Simulation summary

WC predicts that CsBrF2 in No. 58 has a calculated minimum vertical band gap of 3.536 eV.
PET-OMat-S (machine-learned potential) gives GaAl2BN4 in No. 160 a formation energy per atom of -0.9 eV per atom.
GGA-PBEsol gives CsTlO2 in No. 166 (remark: doubtful) a static dielectric constant κ of 17.
r2SCAN+D3(BJ) predicts that NbPtMo2Se8 in No. 25 has a lowest ω_opt(Γ) (< 0 if imaginary) of 23.77 1/cm.
PET-OMAD-S (machine-learned potential) predicts that TaNbAs2 in Pc has a formation energy per atom of -0.7 eV per atom.
r²SCAN predicts that V2Pb in I4/mmm has a lowest ω_opt(Γ) (< 0 if imaginary) of 145.9 1/cm.
r²SCAN gives Ru2PtCuAl4 in No. 21 an average volume per atom of 14 A^3/atom.
GGA-PBEsol predicts that La2PSe in No. 123 has a ρ(300 K) of 18 μΩ·cm.
PET-OMAD-S (machine-learned potential) gives Cd3ZnSeTe3 in No. 25 a formation energy per atom of -0.4 eV per atom.
vdW-DF-cx gives Ta3PtB4 in No. 47 (remark: doubtful: it includes the strain energy of another functional's geometry) a formation energy per atom of -0.7 eV per atom.
PET-OMat-S (machine-learned potential) predicts that FeCN2 in No. 187 has a formation energy per atom of 0.2 eV per atom.
LDA gives YScV2O8 in No. 82 an electron band mass of 1.94 m_0.